DFT results

When orthorhombic Ti3W2O12 in Pbcn, #60 is calculated with MPB, on r²SCAN with the gap of HSE06, the minimum waveguide pitch (two guides, λ = 633 nm) is 1012 nm. When Ba8Zr3Sb4O24 in I4/mmm is calculated with MPB, on r²SCAN with the gap of HSE06, the minimum waveguide pitch (two guides, λ = 633 nm) is 1162 nm. We ran MPB, on r²SCAN with the gap of HSE06 on LiSi2N3 in Cmc21 and found that its minimum waveguide pitch (two guides, λ = 633 nm) is 1171 nm. We ran MPB, on r²SCAN with the gap of HSE06 on orthorhombic In2TiO5 in Pnma, #62 and found that its minimum waveguide pitch (two guides, λ = 633 nm) is 908 nm. When monoclinic Sr2YTaO6 in P2_1/c, #14 is calculated with MPB, on r²SCAN with the gap of HSE06, the minimum waveguide pitch (two guides, λ = 633 nm) is 1177 nm.